1. rhombohedral In4ScY2La (space group R-3m): r2SCAN meta-GGA enthalpy of formation -0.57 eV atom⁻¹
2. orthorhombic Y8O5N (space group C222): MACE-MPA-0 (machine-learned potential) enthalpy of formation -2.35 eV atom⁻¹
3. tetragonal Pd4RuSc5 (space group P4/mmm): r2SCAN+SOC (remark: doubtful: it includes the strain energy of another functional's geometry) enthalpy of formation -0.90 eV atom⁻¹
4. tetragonal PdIr4Sc5 (space group P4/mmm): PET-OMAD-S (machine-learned potential) enthalpy of formation -0.99 eV atom⁻¹